Calculated properties

PtCd (P4/mmm) was studied in r²SCAN (remark: not checked against measurements), where its total Fermi surface area, summed over both spins equals 27.1 Å⁻², its ⟨vF⟩ equals 12.2 ×10⁵ m/s and its DOS at EF equals 0.261 states/(eV atom).
An O atom (bonded to 3 In and 1 Zn; 3.17 Å from the defect) at an O vacancy holding one H (charge +1; as H on metal; the missing O was bonded to 4 In; nearest metals In at 2.0 Å, In at 2.2 Å, In at 2.8 Å, In at 3.0 Å and In at 3.6 Å) in amorphous In-Zn oxide (In:Zn = 5:1) was studied in LAK on r2SCAN geometries (remark: such values missed their lab check; a learned potential made the glass; the sign means little, as η is near 1), where its ¹⁷O QCC (C_Q) equals 3.68 MHz.
SiO₂ (P3₁21, no. 152) (α-quartz phase, (101̄0) biaxial tension with equal in-plane strains, zero out-of-plane normal stress) was studied in r²SCAN, where its normal stress σ along the in-plane [1̄21̄0] direction at the highest point of the stress-strain curve (σ > 0 in tension) equals 35.5 GPa, its normal stress along the in-plane direction transverse to [1̄21̄0] at the highest stress (tensile positive, compressive negative) equals 35.6 GPa, its shortest interatomic distance d(Si–O) at the highest stress for pairs that were neighbours before straining equals 1.67 angstrom and its d_max(Si–O) at peak stress over pairs that are neighbors at zero strain equals 1.87 angstrom.
Within r²SCAN, an O atom (bonded to 2 In and 2 Zn; 3.30 Å from the defect) at an O vacancy holding one H (charge +1; as H on metal; the missing O was bonded to 1 In and 3 Zn; nearest metals Zn at 1.9 Å, Zn at 2.0 Å, Zn at 2.1 Å, Zn at 2.7 Å and In at 3.0 Å) in amorphous indium zinc oxide with an atomic In:Zn ratio of 1:1 (remark: not checked against measurements; a learned potential made the glass; includes a lasting rearrangement of the glass; without the cell's charged background, about 0.2 eV higher per unit of positive charge; with the core hole its sign may differ) is found to have an initial-state O 1s binding energy relative to the average for oxygen in the defect-free film of 0.06 eV and an initial-state O 1s core-level shift (CLS) from the same atom's binding energy in the pristine structure of -0.11 eV.
The reaction SiH4(g) + H* → SiH3* + H2(g) (exchange with a surface group; the molecule's H atom bonds to the surface group's H atom, and the rest of the molecule stays on the surface) at a surface N atom on GaN (0001̄) face covered with adsorbed hydrogen (3/4 ML H, 1.05 nm² supercell) was studied in r2SCAN+rVV10, where its Bader charge of reacting N (TS) equals -1.57 e and its Bader charge of reacting Si (TS) equals 2.85 e.
Within HSE06 ΔSCF on r2SCAN+rVV10 geometries, an O atom (bonded to C and Si) of intact adsorbed SiPh(OMe)3 on hydroxylated (1̄11) face of monoclinic-phase HfO₂ bearing 2.3 terminal and 2.3 bridging OH groups per square nanometer (θ = 0.76 nm⁻²) (remark: its lab check passed, but had no case like this) is found to have an O 1s core-electron binding energy (CEBE) from the adsorbate-free substrate's vacuum level on a scale anchored to one measured line of 536.47 eV and an O 1s chemical shift referenced to the substrate's own O 1s line of 1.27 eV.
Within harmonic transition-state theory on RPBE//rev-vdW-DF2, the surface reaction CNC(CH₂)NC(ads) → CH₂CNC(ads) + CN(ads) on Ru(0001) at an initial CN coverage of 3.9 nm⁻² (lateral cell area: 1.02 nm²) (remark: the layer rearranges into a higher form than its reference, and a lower one may exist) is found to have a log10 of the forward rate constant in s⁻¹ at 200 °C of 2.3, a log10 of the forward rate constant in s⁻¹ at 300 °C of 4.3, a log10 of the forward rate constant in s⁻¹ at 400 °C of 5.7 and a base-10 logarithm of the per-site reverse rate constant in s⁻¹ at 300 °C and unit coverages of 7.1.
An In atom (bonded to 5 O at 2.05 to 2.20 Å) in In₂O₃ in the amorphous phase (undefected host, quenched structure no. 4) was studied in r2SCAN with semicore states (remark: such values missed their lab check, which had only other elements; a learned potential made the glass), where its ¹¹⁵In quadrupolar coupling constant C_Q equals -233 MHz.
The reaction O-H* + InMe3 → O-InMe2* + CH4 (first ligand exchange) on hydroxylated α-Al2O3(0001), with 15.3 bridging OH per nm² (1.37 nm² cell) was studied in transition-state theory on r2SCAN+rVV10 (remark: this method missed its lab check on barriers), where its log₁₀ of the rate of crossing the barrier from the gas, per free site, in s⁻¹, at p = 1 Torr and T = 200 °C equals 2.5, its log₁₀ of the rate of crossing the barrier from the gas, per free site, in s⁻¹, at p = 1 Torr and T = 300 °C equals 1.9, its log₁₀ of the rate of crossing the barrier from the gas, per free site, in s⁻¹, at p = 1 Torr and T = 400 °C equals 1.5, its log10 of the surface reaction rate constant in s⁻¹, starting from the adsorbed state, at 100 °C equals 0.9, its log10 of the surface reaction rate constant in s⁻¹, starting from the adsorbed state, at 200 °C equals 3.4 and its log10 of the surface reaction rate constant in s⁻¹, starting from the adsorbed state, at 300 °C equals 5.1.
Within r2SCAN ΔSCF on r2SCAN+rVV10 geometries, an O atom (in ClMoO2; bonded to Mo, and to W of the surface; one of 2 alike) of reacted MoO2Cl2 (split into ClMoO2 (on W) and Cl (on W)) on bare W(110) surface (θ = 0.88 nm⁻²) (remark: not checked against measurements; other products may be lower) is found to have a BE(O 1s) + Φ(adsorbate-free surface) − BE(O 1s, O bonded to Mo in MoO₂Cl₂ gas) of -3.51 eV, an O 1s BE shift, initial-state part (adsorbate-free surface WF added, reference: O bonded to Mo in gas-phase MoO₂Cl₂) of -0.58 eV and an O 1s BE shift due to final-state effects, referenced to O bound to Mo in MoO₂Cl₂ vapor (WF of the adsorbate-free surface added to the BE) of -2.93 eV.
Within rev-vdW-DF2, the reaction SiH2SiH2* → 2 SiH2* on Si-terminated PtSi(011) (axes b < a < c) is found to have a r‡(Si–Si), breaking bond of 3.57 angstrom, a ν_imag of the transition state (magnitude, slab frozen) of 99 1/cm, a q_Bader(ads) at the TS of 0.71 e and a change in forward activation energy on including zero-point energy of -0.02 eV.
The reaction SiH3Cl(g) → SiH2Cl* + H* (dissociative adsorption) at neighbouring atoms of two dimers in one row (bare Ge and bare Ge) on 2×1 reconstruction of the clean Si(001) surface (lateral cell area of 2.36 nm²) was studied in transition-state theory on RPBE//r2SCAN+rVV10 (remark: r2SCAN+rVV10 missed its lab check on barriers; a state with two lone dangling bonds may have a lower, spin-polarized form), where its log₁₀ of the rate of crossing the barrier from the gas, per free site, in s⁻¹, at p = 1 Torr and T = 400 °C equals -3.4, its log₁₀ of the rate of crossing the barrier from the gas, per free site, in s⁻¹, at p = 1 Torr and T = 600 °C equals -2.2, its log₁₀ of the rate of crossing the barrier from the gas, per free site, in s⁻¹, at p = 1 Torr and T = 800 °C equals -1.4 and its log₁₀ of the rate of crossing the barrier from the gas, per free site, in s⁻¹, at p = 1 Torr and T = 1000 °C equals -0.8.
Cl atom transfer from adsorbed SiBr₂Cl to the Si-terminated Mo₅Si₃(110) surface, leaving SiBr₂* was studied in rev-vdW-DF2 (remark: this method missed its lab check; further bonds break past the saddle), where its reaction barrier measured from the adsorbed reactant equals 0.20 eV.
gaseous Hf(iPr)3 (name: triisopropylhafnium) was studied in ωB97M-V//ωB97X-D3(BJ) (remark: not checked against measurements), where its adiabatic electron affinity Eea equals 0.43 eV.
Within ωB97X-D3(BJ), the gas-phase reaction Al(CH3)3 + SiH3OH → Al(OSiH3)(CH3)2 + CH4 (second reactant: a molecular model of a lone silanol, in its smallest model; surface modeled: silica) is found to have an Al–C bond distance (reacting bond, first reactant) of 1.96 angstrom, a MBO of the reacting Al–C bond in reactant 1 of 1.05, a Hirshfeld charge of Al in the first reactant of 0.59 e, an internuclear distance of the reacting H–O bond in the second reactant of 0.96 angstrom and a Mayer bond index for the H-O bond that reacts in the second reactant of 0.94.
Within PBEsol ΔSCF on r2SCAN+rVV10 geometries, a surface Mo atom (bonded to 2 O and 10 Mo, and to O of the adsorbate; 1.1 Å below the adsorbate-free surface's top heavy atom; Mo-O 2.04 to 2.07 Å, Mo-Mo 2.60 to 3.16 Å, Mo-adsorbate O 2.34 Å; one of 2 alike) beside reacted hexafluoroacetylacetone (enol) (split into C5HF6O2 (on Mo) and H (on O)) on Mo(110)-(2×1) with 0.5 ML of O in threefold hollow sites (θ = 0.89 nm⁻²) (remark: its lab check passed, but had no case like this; other products may be lower) is found to have a Mo 3d5/2 binding energy (referenced to the Fermi level, calibrated to one measured line) of 228.24 eV and a Mo 3d5/2 chemical shift referenced to the substrate's own Mo 3d5/2 line of 0.34 eV.
an O vacancy near the interface of SiO2 on the polar faces of 4H-SiC (3.5 Å into the amorphous SiO2 from interface 1, the Si face, (0001), of 4H-SiC against SiO2, total charge 0, reaction: Si-Si + H2 → Si-H + H-Si) was studied in HISS (remark: one path at one site in one model; not checked against measurements), where its ETS − EIS equals 1.99 eV, its activation energy for the reverse reaction, Ea,r equals 3.37 eV and its ΔE = E_final − E_initial equals -1.38 eV.
A C atom (bonded to 2 C and O) of intact adsorbed hexafluoroacetylacetone (enol) on hydroxylated m-ZrO₂(1̄11) slab with 4.5 bridge-bonded OH per nm² of surface (θ = 0.75 nm⁻²) was studied in HSE06 ΔSCF on r2SCAN+rVV10 geometries (remark: not checked against measurements; at best metastable, as a reacted form is lower; a bond of the surface opens), where its C 1s core-level shift (CLS) with respect to the C atom of the free Hhfac molecule that is bonded to O and 2 C and lies 1.23, 1.43 and 1.54 Å from its heavy neighbours equals -2.64 eV.
The reaction HBr(g) → HBr(surface, split or whole) on reconstructed clean β-Ga₂O₃(010) surface after adsorption of 0.7 HBr molecules per nm² (A = 1.37 nm² per surface cell) was studied in r2SCAN+rVV10 (remark: not checked against measurements), where its mean ΔE_rxn from zero up to this coverage equals -2.57 eV.
Within rev-vdW-DF2, the reaction Al(CH3)3* + CuCl* → Al(CH3)3Cl* + Cu* on Cu(111) (remark: this method missed its lab check; the path may rise further; a lower minimum lies just before the saddle; only an estimate, as no saddle converged; the top lies below the separated reactants or products) is found to have an Ea relative to separately adsorbed reactants of 0.08 eV.
Within scalar-relativistic PBE0, a single gas-phase pair of neutral Ag and Te atoms (energies in the center-of-mass system, classical scattering by the repulsive branch of the lowest state identified) (remark: not checked against measurements) is found to have a transport cross section at 100 eV of 5.38 Å², a transport cross section at 300 eV of 3.55 Å², a transport cross section at 1000 eV of 2.01 Å² and a transport cross section at 3000 eV of 1.09 Å².
Within transition-state theory on r2SCAN+rVV10, the reaction MeSH → CH3S* + H* (by C-H scission, with the H going to the surface's N; MeSH = methanethiol) on TiN (100), bare (1.16 nm² periodic slab, gas held at 10 Pa) (remark: this method missed its lab check on sticking probabilities; with estimated vibrations) is found to have a log10 A (s⁻¹), reaction from the adsorbed state, 250 °C of 12.5 and a lg(k/s⁻¹) for the reaction starting from the adsorbed state, 250 °C of 1.9.
gaseous ZrCl4(PH3) was studied in PBE0-D3(BJ), where its electric dipole moment equals 4.33 D, its HOMO level equals -8.54 eV, its theoretical HOMO-LUMO separation equals 6.03 eV, its ZPE correction to the electronic energy equals 83.2 kJ mol⁻¹, its S⦵(298 K) equals 442 J/(mol K) and its harmonic frequency of the mode with the highest IR intensity equals 404 1/cm.
As_{Si} in 4H-SiC (P6₃mc, no. 186) (4H, Si(k) site, q = +1) was studied in PBEsol, where its nearest-neighbor As–C distance (4 C atoms) equals 1.93 angstrom and its As–C bond-stretching force constant (4 nearest C neighbours) equals 11.0 eV/Å².
Wᵢ in zinc-blende GaAs (F4̄3m, no. 216) (ground-state structure at each charge state q) was studied in HSE06, where its triply degenerate eigenvalue of the elastic dipole tensor (q = 0, > 0 for dilatation of the crystal) equals 2.8 eV.
Within LDA, Ba-alloyed SrTiO₃ perovskite with 1 Ba on the Sr sublattice per 4 formula units ((111) film at +2% biaxial strain, space group Pm, pseudocubic axes a ≤ b ≤ c) (remark: the same calculation in r2SCAN+rVV10 missed its lab check; for one orientation of the dopants; the cell is polar, so this may be a frozen ferroelectric's response; its symmetry isn't settled; r2SCAN+rVV10 missed a lab check of how strain shifts anatase's soft mode; omits the quantum motion that keeps real SrTiO3 non-polar) is found to have an a-axis soft-mode frequency of 118 1/cm, a polar soft-mode frequency ωSM along b of 80 1/cm, a soft-mode wavenumber along c of 80 1/cm, a Δε_soft/ε_ion along a of 0.15, a relative weight of the soft mode in the phonon part of the permittivity (E ∥ b) of 0.46 and a soft-mode fraction of the ionic dielectric constant along c of 0.46.
Within optB88-vdW//rev-vdW-DF2, the bond-breaking step that turns adsorbed CH₂C into adsorbed CHC plus hydrogen adatom on Co/Si-terminated CoSi(100) (remark: not checked against measurements) is found to have a surface reaction energy ΔE, each adsorbate in its own cell of 0.62 eV.
the reaction Si2H6* + F* → SiH3SiH2* + HF* on Si-terminated hexagonal MoSi2(10-11) was studied in harmonic transition-state theory on r2SCAN+rVV10//rev-vdW-DF2 (remark: the same calculation in rev-vdW-DF2 missed its lab check on barriers), where its log10 of the forward rate constant in s⁻¹ at 200 °C, per site at unit coverages equals -4.5, its log10 of the forward rate constant in s⁻¹ at 300 °C, per site at unit coverages equals -1.6 and its log10 of the forward rate constant in s⁻¹ at 400 °C, per site at unit coverages equals 0.4.
Within LDA, anatase GeO2 (stress-free, space group I41/amd, the ideal anatase cell's axes a ≤ b, single domain at 0 K and fixed strain) (remark: the same calculation in r2SCAN+rVV10 missed its lab check) is found to have an εa(0) of 12.3, a b-axis static dielectric constant of 12.3 and a static permittivity parallel to the c axis of 8.24.
Ni(cyclo[CCHCHCHCH]) adsorbed on Ni-terminated δ-Ni2Si(100) (axes b < a < c) was studied in rev-vdW-DF2 (remark: this method missed its lab check), where its E_f [reference phases: Ni(s), CH₄(g), H₂(g)] equals 5.05 eV.
a rearranged configuration of the OH-covered amorphous InGaZnO₄ surface after exchange of 0.9 OH groups per nm² for F (A = 1.16 nm² per surface cell) was studied in r2SCAN+rVV10 (remark: one patch of a glass that a learned potential made), where its HOMO level of the slab's upper half relative to vacuum equals -6.37 eV and its CBM of the slab's upper half vs. vacuum equals -4.28 eV.
Within HSE06, a Ga dangling-bond centre with two As and one O neighbours near the interface of Al₂O₃ and cation-terminated In₀.₅Ga₀.₅As(001) (0.5 Å into the In0.5Ga0.5As from interface 1, the upper cation-terminated (001) face of In0.5Ga0.5As against Al2O3, total charge +1, reaction: Ga-H + H in a bond of the channel → bare Ga + H2) (remark: one path at one site in one model; the bonds that change differ from those named; not checked against measurements) is found to have a saddle-point energy referenced to the lone neutral dangling bond, a free H₂ molecule and a hole at the In₀.₅Ga₀.₅As VBM of 0.31 eV.